Computed values

Task: estimate the GGA-PBE result for the (001) surface of alpha-Sr2CrO4 (space group I4/mmm) (6.4 Å film).
Answer: electron work function 2.67 eV

Task: estimate the GGA-PBE result for a (11-20) film of Bi (~12 Å thick, outermost Bi replaced by In).
Answer: electron work function 3.75 eV

Task: estimate the GGA-PBE result for a (001)-oriented Sn₄Ge₃ surface (space group C2/m) (6.1 Å slab).
Answer: electron work function 3.98 eV

Q: What does r²SCAN give for a (100) film of Ni₂GeSi (approximately 9 Å thick)?
A: The electron work function is 4.71 eV.